Calculated properties

We ran PET-OMat-S (machine-learned potential) on ZnIr (space group Pm3̄m) and found that its polycrystalline longitudinal sound velocity is 4.550 km s⁻¹, its speed of sound (shear waves, polycrystal) is 2.348 km s⁻¹ and its elastic-constant Debye temperature T_D is 325.0 K.